When Rh(001)/La₂SiO₅(100) is calculated with r2SCAN+rVV10 with HSE06 band edges, the electron injection barrier is 2.96 eV. We ran r2SCAN+rVV10 on AlInP₂(100) [zincblende (110)] covered by Pt(110) (remark: this method failed a lab check: work of separation) and found that its work of separation per unit area is 3.81 J/m². When TiS₃(001) deposited on PbTe(100) is calculated with r2SCAN+rVV10 with HSE06 band edges, the valence-band offset (TiS₃ minus PbTe) is -0.603 eV and the conduction-band offset (TiS₃ minus PbTe) is 0.0984 eV. We ran r2SCAN+rVV10 on ZnC₄H₂O₄·2H₂O (space group P2₁/c) and found that its work of adhesion to Ag(111) (r2SCAN+rVV10) is 0.33 J/m², its interface energy with Ag(111) (r2SCAN+rVV10) is 1.10 J/m² and its ratio of work of adhesion to work of cohesion for the interface with Ag(111) (DFT, r2SCAN+rVV10) is 0.14.